First-principles data

GaTiRu<sub>2</sub> (P4/mmm, tetragonal) by r2SCAN meta-GGA → nearest neighbours (Ru–Ga) 2.62 Å, nearest neighbours (Ru–Ti) 2.62 Å
FeMn<sub>4</sub>Nb<sub>5</sub> (P4/mmm, tetragonal) by r2SCAN meta-GGA → nearest neighbours (Nb–Mn) 2.64 Å, nearest neighbours (Nb–Fe) 2.66 Å
AlAuNbTi (Pmmm, orthorhombic) by r2SCAN meta-GGA → nearest neighbours (Au–Al) 2.80 Å, nearest neighbours (Ti–Nb) 2.80 Å
Au<sub>8</sub>Mg<sub>2</sub>Ge (Immm, orthorhombic) by r2SCAN meta-GGA → nearest neighbours (Au–Ge) 2.53 Å, nearest neighbours (Mg–Au) 2.79 Å, nearest neighbours (Au–Au) 2.82 Å
Sc3ZrPt12 (P4/mmm) by r2SCAN meta-GGA → nearest neighbours (Sc–Pt) 2.80 Å, nearest neighbours (Pt–Pt) 2.81 Å, nearest neighbours (Zr–Pt) 2.82 Å
SnSrGe (P3m1, trigonal) by r2SCAN meta-GGA → nearest neighbours (Sn–Ge) 2.75 Å, nearest neighbours (Sr–Ge) 3.14 Å
IrRu<sub>2</sub>W (Amm2, orthorhombic) by r2SCAN meta-GGA → nearest neighbours (W–Ru) 2.68 Å, nearest neighbours (Ru–Ir) 2.69 Å, nearest neighbours (Ru–Ru) 2.69 Å
Al<sub>3</sub>ZnCa<sub>3</sub> (C2/m, monoclinic) by r2SCAN meta-GGA → nearest neighbours (Al–Al) 2.62 Å, nearest neighbours (Zn–Al) 2.62 Å, nearest neighbours (Ca–Al) 3.16 Å
Y<sub>2</sub>AsSe (P4/mmm, tetragonal) by r2SCAN meta-GGA → nearest neighbours (Y–As) 2.89 Å, nearest neighbours (Y–Se) 2.89 Å
AlAuHf<sub>2</sub> (P4/mmm, tetragonal) by r2SCAN meta-GGA → nearest neighbours (Hf–Al) 2.95 Å, nearest neighbours (Hf–Au) 2.96 Å
W<sub>3</sub>Te<sub>2</sub>Se<sub>2</sub>S<sub>2</sub> (P3m1, trigonal) by r2SCAN+rVV10 → nearest neighbours (W–S) 2.44 Å, nearest neighbours (W–Se) 2.54 Å, nearest neighbours (W–Te) 2.69 Å
Na3Cu2O4 (P21/c) by r2SCAN meta-GGA → nearest neighbours (Cu–O) 1.81 Å, nearest neighbours (Na–O) 2.25 Å